orthorhombic Al₂InAs₃(100) surface (Pmn2₁), 12.3-Å-thick slab by HLE17 => ionization potential 6.4 eV
Sb3AsSe6 (P21/m), sheet, 2 layers by r2SCAN+D3(BJ) => ionization potential 5.0 eV
orthorhombic In₂ScN₃(010) surface (Immm), 4.6-Å-thick slab by SCAN+rVV10 => ionization potential 4.3 eV
rhombohedral rubidium hexafluorobismuthate(11-20) surface (R-3), 7.8-Å-thick slab by TM => ionization potential 9.8 eV
orthorhombic ZnCdO₂(010) surface (Pna2₁), 13.7-Å-thick slab by HLE16 => ionization potential 7.1 eV
tetragonal TlAgI₂(101) surface (I4/mcm), 11.1-Å-thick slab by GGA-PBEsol => ionization potential 5.7 eV
cubic rubidium hexaiodopalladate(111) surface, 19.1-Å-thick slab by HSE => ionization potential 6.1 eV
cubic NbSeI(110) surface (F-43m), 9.4-Å-thick slab by HSE => ionization potential 5.1 eV
HgTeSe₂, S on the Se site (S_Se) in a sheet, substituted fraction x = 1/24 by LDA => ionization potential 5.5 eV
Ti₂ZrSe₆, neutral Ti vacancy (V_Ti) in a sheet, simulation box of 27 atoms by HISS (remark: doubtful) => ionization potential 6.6 eV
CdTe (Pnma), (100) surface, 14.1 Å film by HSE => ionization potential 6.1 eV [experimental value: CdTe (F-43m): ionisation energy = 5.7 eV]
orthorhombic In₂PAs(100) surface (Pmn2₁), 6.3-Å-thick slab by HISS => ionization potential 5.7 eV
YHSe₂, ultrathin sheet by LDA => ionization potential 6.1 eV
tetragonal BiMgBaH(100) surface (P4/nmm), 7.1-Å-thick slab by r²SCAN => ionization potential 3.5 eV
orthorhombic BaSbO₂Cl(100) surface (Cmcm), 8.7-Å-thick slab by HSE => ionization potential 6.3 eV
cubic cadmium oxide(111) surface (Pm-3n), 7.2-Å-thick slab by HSE => ionization potential 6.6 eV
orthorhombic MgRb₂HF₃(100) surface (Immm), 4.0-Å-thick slab by HSE => ionization potential 5.1 eV
Zn3S2Te (P63mc), (10-10) surface, 3.4 Å film by r²SCAN => ionization potential 5.0 eV
orthorhombic SnAg₂S₂Se(100) surface (Cmc2₁), 18.3-Å-thick slab by r²SCAN => ionization potential 5.5 eV
rhombohedral cadmium iodide (R-3m), ultrathin sheet, N = 4 layers by rVV10 => ionization potential 6.4 eV
Y2Se2Te (Immm), (010) surface, 8.4 Å film by HSE12 => ionization potential 6.0 eV
RbAgS3, (001) film, about 10 Å thick (on the ordered crystal's own axes), with Te for the outermost S by vdW-DF2 => ionization potential 5.1 eV
lead(IV) sulfide, (010) thin film, roughly 10 Å in thickness, outermost Pb sites occupied by Ge by r²SCAN => ionization potential 4.7 eV
GaAl4N5 (I-4), (100) surface, 13.9 Å film by GGA-PBEsol => ionization potential 5.7 eV
monoclinic AuCsSe₂S(001) surface (C2/c), 7.0-Å-thick slab by LDA => ionization potential 5.0 eV
rhombohedral IrKS₂(11-20) surface (R-3m), 7.4-Å-thick slab by r2SCAN+D3(BJ) => ionization potential 3.7 eV
CuAlSSe (Cc), (010) surface, 11.5 Å film by HSE => ionization potential 6.3 eV
monoclinic Sn₃S₂Se₄ (C2/m), ultrathin sheet, N = 2 layers by LDA => ionization potential 6.3 eV
orthorhombic vanadium disulfide (Cmce), ultrathin sheet, N = 4 layers by mBEEF (remark: doubtful) => ionization potential 6.0 eV
tetragonal Ga₂MgGeN₄(100) surface (I-42m), 6.9-Å-thick slab by HSE => ionization potential 6.5 eV
Sr2ScNbO6 (P21/c), (010) surface, 8.5 Å film by HSE03 => ionization potential 6.7 eV
Ca2Cu2AsSb (P-6m2), (11-20) surface, 4.3 Å film by HSE => ionization potential 4.4 eV